Simulation summary

At the HSE06 level, Si dangling bond (two Si and one O back bonds) near the interface of HfO2 on Si(001) with a SiO2 interlayer (0.6 Å into the Si from interface 1, the upper (001) face of Si against SiO2, total charge 0, reaction: Si-H + H2O → Si-OH + H2) (remark: one path at one site in one model; not checked against measurements) shows a ΔETS relative to a lone neutral passivated DB and H2O gas of 1.88 eV.

At the r²SCAN+rVV10 level, a Si dangling bond (backed by one Ge, one O and one Si) near the interface of HfO2/SiO2 on Si0.75Ge0.25(001) strained to Si (0.6 Å into the Si0.75Ge0.25 from interface 1, the upper (001) face of Si0.75Ge0.25 against SiO2, total charge 0, reaction: Si-F + H2O → Si-OH + HF) (remark: one path at one site in one model; more than one step, with one saddle converged; not checked against measurements) shows a ΔETS relative to a lone neutral passivated DB and H2O gas of 1.32 eV.